Task: estimate the r²SCAN result for a (001) slab of Pd3Te4 (#12) (slab: large).
Answer: adsorption energy E_ads of H at the r2SCAN level 0.38 eV, r2SCAN Ead(CO) -0.03 eV and ΔE(H*) − ΔE(CO*) computed with r2SCAN 0.41 eV

Task: estimate the r²SCAN result for a (001) slab of LaScGe (#139).
Answer: surface energy per unit area 0.63 J m⁻²